According to r2SCAN+SOC, the (101̄0) face of Hf₂GaN (space group P6₃/mmc, #194) (11.0 Å thick) has a work function Φ of 3.96 eV.
At the PBEsol level, a neutral Cl vacancy in Ba3InSe4Cl (space group I4/mcm) (36-atom cell) (remark: doubtful) shows a total spin magnetic moment of the cell of 0.500 Bohr magnetons and a maximum local spin moment of 0.015 Bohr magnetons.
According to PBEsol, the (110) face of YbAu₂ (space group I4/mmm, #139) (5.2 Å thick) (remark: doubtful) has a density of electronic states g(E) within roughly 0.2 eV on either side of the Fermi level of 3.718 states/eV per atom.
At the WC level, Bi substituting for Ge (site 3 of 6) in Sn₂SiGe₃ (space group P1, #1) (1 in every 12 substituted) (remark: doubtful: it includes the strain energy of another functional's geometry) shows a substitution energy of 0.82 eV.
According to HSE06, SrIrZnSn (space group R3m) has a density of electronic states g(E) within roughly 0.2 eV on either side of the Fermi level of 0.228 states/eV per atom and an average band velocity magnitude at E_F of 7.710 10⁵ m/s.
According to LDA, a neutral S vacancy defect (site 2 of 2) in Pb₇S₃Se₄ (space group C2/m, #12) (42-atom cell, μ_i = μ_i(pure element)) (remark: doubtful: it includes the strain energy of another functional's geometry) has an E_f of 2.55 eV.
According to PBEsol, P substituting for O (3-fold site) in Sr₂InSbO₆ (space group C2/m, #12) (1 in every 18 substituted) has a total spin magnetic moment of the cell of 1 Bohr magnetons and a maximum local spin moment of 0.446 Bohr magnetons.
At the r²SCAN level, Nb2Cr3Al (space group R-3m) shows a lattice parameter a of 4.816 Å and a c lattice constant of 12.65 Å.
According to HSE06, Mn₃ZnC₂ (space group P6₃/mmc, #194) has a density of electronic states g(E) within roughly 0.4 eV on either side of the Fermi level of 0.250 states/eV per atom, a spin polarisation in the vicinity of the Fermi level of -10.19 % and a maximum local spin moment of 2.872 Bohr magnetons.
At the optB88-vdW level, the (112̄0) face of KIrS₂ (space group P3̄m1, #164) (7.3 Å thick) shows a VBM depth below vacuum of 3.67 eV.
According to r²SCAN, the neutral Se self-interstitial in La₅Pb₃Se (space group P6₃/mcm, #193) (36-atom cell, μ_i = μ_i(pure element)) has an E_f of -1.56 eV.
At the GAM level, a neutral O vacancy defect (site 1 of 2) in Sr₅AgO₆ (space group C2/m, #12) (36-atom cell, μ_i = μ_i(pure element)) (remark: doubtful: it includes the strain energy of another functional's geometry) shows an E_f of 1.74 eV.